{"compound": "lithium cadmium gallium sulfide (LiCd2GaS4)", "space_group": "I-42m", "method": "r²SCAN", "scattering efficiency of the strongest Raman line above 50 cm⁻¹ [10⁻⁹ per cm and steradian]": 284.9, "scattering efficiency of all the Raman lines above 50 cm⁻¹, longitudinal ones aside [10⁻⁹ per cm and steradian]": 657.7, "share of the strongest Raman line in the spectrum's area [%]": 43, "highest vibration at Γ, without the longitudinal shift [cm⁻¹]": 341}
{"compound": "barium zirconium nitride (BaZrN2)", "space_group": "P4/nmm", "method": "r²SCAN", "scattering efficiency of the strongest Raman line above 50 cm⁻¹ [10⁻⁹ per cm and steradian]": 837.1, "scattering efficiency of all the Raman lines above 50 cm⁻¹, longitudinal ones aside [10⁻⁹ per cm and steradian]": 2889.6, "share of the strongest Raman line in the spectrum's area [%]": 29, "highest vibration at Γ, without the longitudinal shift [cm⁻¹]": 713}